DFT results

| Formula | Space group | System | Functional | Remark | Result | lab value |
|---|---|---|---|---|---|---|
| orthorhombic Cd3Mg2Se2Te3 | Imm2 | external pressure of 4 GPa | r2SCAN | without LO-TO splitting | highest-frequency Γ mode without LO–TO splitting 315 cm^-1 | - |
| trigonal Ge2SnS2Se | P3m1 | - | PBEsol | - | atomic volume 21.6 Å³/atom | - |
| Fe2Ni2Al | R-3m | - | HISS | - | atomic volume 12.0 Å³/atom | - |
| tetragonal LaCaBa10 | I4/mmm | - | PBEsol | doubtful: the cell and its end members may not have kept one structure | mixing enthalpy with respect to P4/mmm Ba5Ca and P4/mmm Ba5La -2.713 meV per atom | - |
| monoclinic AgCuSc2Se4 | Cm | external pressure of 6 GPa | PBEsol | - | min. optical phonon freq. at Γ (imag. as negative) 67.35 cm^-1 | - |
| monoclinic Al3InAs2SbP | Pm | - | HSE06 | - | min. optical phonon freq. at Γ (imag. as negative) 49.43 cm^-1 | - |
| beta-molybdic anhydride | P21/c | - | HSE06 | - | computed electronic band gap 2.99 eV | MoO3 (Pnma): optical gap 3.05 eV |
| cubic Pd7Mn | Fm-3m | - | WC | not the ground state; doubtful | degree of spin polarisation around EF -12.65 % | - |
| epsilon-Ti2N | P42/mnm | -2% biaxial strain in the (110) plane | PBEsol | - | min. optical phonon freq. at Γ (imag. as negative) 63.27 cm^-1 | - |
| tetragonal AlBP2 | P-4m2 | external pressure of 12 GPa | r2SCAN | - | lattice constant a 3.375 Å; c-axis lattice parameter 5.101 Å; crystal density 2.851 g/cm³; average nearest-neighbour interatomic distance 2.057 Å; shortest B nearest-neighbour distance 1.991 Å; longest B–X distance (X = first-shell neighbor) 1.991 Å | - |
| rhombohedral PbSn2In3Sb3 | R3 | - | AM05 | - | formation energy 0.00 eV/atom | - |
| LaTiPt2Ge2 | P-3m1 | - | MS-B86bl | - | formation energy -1.05 eV/atom | - |
| In3Ga2As5 | R3m | +3% biaxial strain in the (0001) plane | r2SCAN | - | atomic volume 27.4 Å³/atom | - |
| orthorhombic PtLi2S2 | Cmc21 | - | SCAN0 | - | computed electronic band gap 2.98 eV | - |
| ScGaAl2N4 | Pmm2 | +2% biaxial strain in the (001) plane, other dimensions held | mBEEF | - | computed electronic band gap 3.17 eV | - |
| tetragonal In3NaP2Te2 | P-4m2 | - | PBEsol | - | atomic volume 30.9 Å³/atom | - |
| rhombohedral Nb3SeS5 | R3 | - | HSE06+D3(BJ) | - | atomic volume 18.1 Å³/atom | - |
| Cu3Au-type NiPt3 | - | shear strain of +6.75% between the [110] and [001] directions | r2SCAN | - | average DOS within approximately ±0.2 eV of the Fermi level 1.022 states/eV per atom; Fermi-surface average of vF 3.527 10⁵ m/s; degree of spin polarisation around EF -30.79 %; maximum site-projected spin moment 1.049 μ_B; shearing stress 6.702 GPa | - |
| hexagonal GaZnTi | P-6m2 | - | SevenNet-l3i5 (machine-learned potential) | - | shear modulus (VRH average) 34.06 GPa; polycrystalline Young's modulus (Hill) 93.29 GPa; second-order elastic constant C11 177.0 GPa; second-order elastic constant C12 115.3 GPa; second-order elastic constant C13 94.35 GPa; second-order elastic constant C33 132.9 GPa | - |
| monoclinic WMoNb4C2N4 | Cm | - | PET-MAD-S 1.6 (machine-learned potential) | - | transverse acoustic velocity vT in polycrystalline form 4.416 km/s; Debye temperature (elastic) 657.5 K | - |
| kesterite-type CZGeS | - | under biaxial strain of +3% in the (110) plane | PBEsol | without LO-TO splitting | highest-frequency Γ mode without LO–TO splitting 347 cm^-1 | - |
| tetragonal GaZn2Ti3 | P4/mmm | under biaxial strain of -1.5% in the (001) plane | WC+SOC | - | average DOS within approximately ±0.2 eV of the Fermi level 0.973 states/eV per atom | - |
| tetragonal CuAg2AsTe4 | I-4 | under biaxial strain of +1% in the (110) plane | PET-OMAD-S (machine-learned potential) | - | atomic volume 29.2 Å³/atom | - |
| orthorhombic ordered Sn0.125Ge0.25Si0.625 | Pmm2 | - | PET-OMat-S (machine-learned potential) | - | atomic volume 22.9 Å³/atom | - |
| trigonal Sn3SSe3Te2 | P3m1 | - | rVV10 | - | bulk modulus K 28 GPa | - |
| cubic Rh3Cr | Pm-3m | - | r2SCAN-L | - | computed electronic band gap 0.00 eV | - |
| Ga2AsSb | R-3m | on the lattice of Al2AsSb | PBEsol | - | average DOS within approximately ±0.2 eV of the Fermi level 0.444 states/eV per atom; Fermi-surface average of vF 9.849 10⁵ m/s | - |
| InGaZnO4 | R3m | - | r2SCAN | - | lattice constant a 3.311 Å; c-axis lattice parameter 25.76 Å; crystal density 6.395 g/cm³; average nearest-neighbour interatomic distance 1.981 Å | InGaZnO4 (amorphous): density 5.9 g/cm³ (film, X-ray reflectivity) |
| cubic Tl2PdBr6 | Fm-3m | - | PBEsol | without LO-TO splitting | highest-frequency Γ mode without LO–TO splitting 263 cm^-1 | - |
| triclinic ZnGaFe4 | P-1 | - | HSE06 | - | magnetic moment 1.84 μB per atom | - |
| rhombohedral Rh2Ba2Si | R-3m | - | SevenNet-0 (machine-learned potential) | - | second-order elastic constant C11 59.78 GPa; second-order elastic constant C12 30.61 GPa; second-order elastic constant C13 1.99 GPa; second-order elastic constant C33 20.18 GPa; second-order elastic constant C44 0.00 GPa | - |
| stannite SnAg2ZnTe4 | - | - | r2SCAN | - | crystal density 5.868 g/cm³; average nearest-neighbour interatomic distance 2.718 Å; lattice constant a 6.273 Å; c-axis lattice parameter 13.09 Å; average distance from the Zn site to its 4 nearest neighbors 2.680 Å | - |